Simulation summary

r2SCAN run on TaZn₂ [P6₃/mmc] finished: rms displacement along one axis at 0 K (Ta) = 0.028 Å, rms displacement along one axis at 0 K (Zn) = 0.040 Å
r2SCAN run on BiInIrO₆ [P3̄1c] finished: vibrational free energy (50 K) = 59 meV/atom, vibrational free energy (100 K) = 56 meV/atom, vibrational free energy (200 K) = 44 meV/atom, vibrational free energy (298 K) = 24 meV/atom, vibrational free energy (600 K) = -75 meV/atom, vibrational free energy (1000 K) = -263 meV/atom
HSE06 + spin-orbit coupling run on Sr₂C₃ [Fdd2] finished: undoped Seebeck coefficient (a, 900 K) = -278 μV/K, undoped Seebeck coefficient (b, 900 K) = -576 μV/K, undoped Seebeck coefficient (c, 900 K) = 212 μV/K
r2SCAN + spin-orbit coupling run on CuBSeS [Cc], holes finished: Seebeck coefficient at 300 K (doping 1e+18 per cm³) = 444 μV/K, Seebeck coefficient at 300 K (doping 1e+19 per cm³) = 254 μV/K, Seebeck coefficient at 300 K (doping 1e+20 per cm³) = 108 μV/K, Seebeck coefficient at 300 K (doping 1e+21 per cm³) = 52 μV/K